Computed values

* ordered In0.6Al0.4Sb (100) surface (space group I-4m2), 9.0 Å film: DFT-LDA VBM depth below vacuum 4.8 eV